Calculated properties

We ran DFT-r2SCAN on interstitial W in TiSi2 (space group Cmcm) and found that its W Bader charge is -1.18 e, its μ(W) is 0 μB, its relaxation volume is 34.4 Å^3, its shortest W-Si interatomic distance is 2.28 Å and its shortest W-Ti interatomic distance is 2.66 Å.
When the point defect Cr_i in zinc-blende ZnS (space group F-43m, No. 216) is calculated with DFT-r2SCAN, the nearest-neighbor Cr-S distance (charge state +3) is 2.55 Å and the nearest-neighbor Cr-S distance (charge state 0) is 2.34 Å.